Simulation summary

reaction HCOOH* → HCO* + OH* on Ru(0001) precovered with 2.9 tmm per nm², 1.02 nm² cell, tmm: trimethylenemethane
functional: RPBE//rev-vdW-DF2
ΔETS relative to the clean surface (gas-phase reference for both): 0.91 eV

NH3* dissociation into NH2* + H* on the Rh(211) surface at an acac coverage of 1.7 nm⁻², 1.78 nm² cell, acac: acetylacetonate
functional: optB88-vdW//rev-vdW-DF2
remark: the same calculation in rev-vdW-DF2 missed its lab check on clean surfaces' barriers; the clean surface's cell may differ in width
ΔETS relative to the clean surface (gas-phase reference for both): 0.07 eV

(CH3)3CNH2* dissociation to CH3C(CH2)(CH3)NH2* + H* on CO/Mo(110) with 10.7 CO species/nm², simulation cell of 1.12 nm² in the surface plane
functional: optB88-vdW//rev-vdW-DF2
remark: the same calculation in rev-vdW-DF2 missed its lab check on clean surfaces' barriers; it binds differently on the clean surface
ΔETS relative to the clean surface (gas-phase reference for both): 1.18 eV